{"compound": "H transfer to the surface (SiH2I2* → SiHI2* + H*) on the Si-terminated NiSi2(111) slab with a preadsorbed Cl layer of 8.7 atoms nm⁻²", "system": "slab area 1.15 × 10⁻¹⁴ cm² per cell", "method": "r2SCAN+rVV10//rev-vdW-DF2", "remark": "the same calculation in rev-vdW-DF2 missed its lab check on clean surfaces' barriers; the surface itself rearranges; an adsorbed state may be short-lived; the layer rearranges into a higher form than its reference, and a lower one may exist", "reverse activation barrier from the separately adsorbed products [eV]": 1.16}
{"compound": "reaction W(CH3)* → W* + CH3* on Si-terminated tetragonal WSi2(112) precovered with 4.8 CH per nm²", "system": "slab area 1.24 × 10⁻¹⁴ cm² per cell", "method": "r2SCAN+rVV10//rev-vdW-DF2", "remark": "the same calculation in rev-vdW-DF2 missed its lab check on clean surfaces' barriers; the layer rearranges into a higher form than its reference, and a lower one may exist; the surface itself rearranges; only an estimate, as no saddle converged", "reverse activation barrier from the separately adsorbed products [eV]": 1.83}